Within LDA, AlGaO3 (R32) is found to have an atomic volume of 9.1 Å³/atom.